Simulation summary

Q: What does HSE06 give for substitutional F at the O site in low-density amorphous InGaZnO4 (ρ = 5.53 g/cm³) (mean over sites) (remark: a learned potential made the glass; not checked against measurements; some of the neutral vacancies are shallow in r2SCAN, and may ionise in a larger cell)?
A: The Fermi level, counted upwards from the conduction band minimum, at which the ion takes two electrons and parts into a neutral O vacancy and a distant ion (charge +1) is 0.37 eV.

Task: estimate the HSE06 result for the Cl_O defect in a-In-Ga-Zn-O with a cation ratio of In:Ga:Zn = 3:2:1 (at an O site originally bonded to Zn at 2.01 Å, In at 2.04 Å, In at 2.10 Å) (remark: a learned potential made the glass; not checked against measurements; one site in one model).
Answer: Fermi level, counted upwards from the conduction band minimum, at which the ion takes two electrons and parts into a neutral O vacancy and a distant ion (charge +1) 0.50 eV

Q: What does HSE06 give for the F_O defect in a-In-Ga-Zn-O with a cation ratio of In:Ga:Zn = 5:1:3 (at an O site originally bonded to Zn at 1.91 Å, Zn at 1.98 Å, In at 2.16 Å, In at 2.23 Å) (remark: a learned potential made the glass; not checked against measurements; one site in one model)?
A: The Fermi level, counted upwards from the conduction band minimum, at which the ion takes two electrons and parts into a neutral O vacancy and a distant ion (charge +1) is 0.64 eV.